Crystal & Symmetry & measured & Functional & Computed Eg [eV] \\
\hline
C22H29BO4 & #1 & - & r²SCAN+rVV10 & 3.37 \\
Mn3CaO6 & #36 & - & r²SCAN+U & 0.00 \\
YAgTl2Br6 & #14 & - & r²SCAN+rVV10 & 3.50 \\
SnNiCu2 & #59 & - & HSE06 & 0.00 \\
C4H20MnN2O10S2 & #2 & - & r²SCAN+U+rVV10 & 4.79 \\
CsNa2Cl3 & Immm & - & HSE06 & 6.16 \\
ZnPt3Sr4 & #25 & - & r²SCAN & 0.00 \\
GaBa2SiP & #11 & - & HSE06 & 0.40 \\
KOs2O6 & P-1 & KOs2O6 (phase not stated): band gap 0 eV (a metal, no gap) & HSE06 & 0.00 \\
SnTe2 & P-3m1 & - & HSE06 & 0.00 \\
CuBaSi2As3 & #62 & - & HSE06 & 1.13 \\
alpha-KNO3 & Pnma & - & HSE06 & 5.00 \\
KSiBO4 & #159 & - & r²SCAN & 6.09 \\
RhBaGe3 & #107 & - & r²SCAN & 0.00 \\
MnCaSrO4 & #107 & - & HSE06 & 2.45 \\
CuLaH4 & #11 & - & r²SCAN & 0.00 \\
AlHg2RbSe4 & #23 & - & HSE06 & 2.05 \\
Rh2Mg3Sr2 & #12 & - & r²SCAN & 0.00 \\
CrCuTl2Se4 & #15 & - & HSE06 & 0.00 \\
BaSr5O6 & C2/m & - & HSE06 & 4.44 \\
VCrY2O8 & #22 & - & HSE06 & 2.13 \\
MgIrGa & I212121 & - & r²SCAN & 0.00 \\
C12H20Cl2N2O2Pd & #4 & - & HSE06 & 3.66 \\
Ba3AsN & Pm-3m & - & r²SCAN+rVV10 & 0.14 \\